DFT results

At the DD-PBE0 on HSE06 geometries level, the Sc-Ga pair (Sc<sub>Si</sub>–Ga<sub>Si</sub>) in 4H-SiC (4H polytype, charge -1, spin 1/2, on the hexagonal site of Si and the quasi-cubic site of Si, about Cs symmetry, nucleus: C with 3 Si at 1.82 to 1.85 Å and 1 Sc at 2.10 Å, 3.59 Å from the atom with the most spin, mean of 2 alike) shows an isotropic ¹³C hyperfine coupling a of 2.07 MHz, an axial ¹³C hyperfine coupling b (A∥ = a + 2b) of 3.32 MHz and a net spin on the atom (in its Voronoi cell) of 0.030 electrons. At the rev-vdW-DF2 level, Mn at the coincidence interface of Mo(110) with two sheets of graphene (area per solute 1.12 nm², commensurate at 16:22 surface cells, twist angle of 6.2°, in-plane strains of -0.1% and -2.6% in the graphene) (remark: not checked against measurements; an idealized interface, with no sites tried inside the graphene) shows a segregation energy from a substitutional site in bulk Mo (negative if bound) (most stable site) of -0.40 eV.